Calculated properties

Compound, Space group, System, Functional, Calculated largest energy gap near the Fermi level [eV], Calculated energy gap between occupied and unoccupied states [eV]
Si3As4, P-43m, "neutral point defect Vac_Si, cell size N_atoms = 28", PBE0, 1.670, 1.670